Within rev-vdW-DF2//r2SCAN+rVV10, RuO4 adsorbed on AlN(0001), with NH2 on three in four of the top Al atoms and NH3 on the rest (coverage 1.00 per nm², intact) (remark: not checked against measurements; the gap nearly closes, so it's sensitive to the cell and method; the slab has an unscreened polarization field) is found to have an E_slab+ads − E_slab − E_ads,free of -0.42 eV.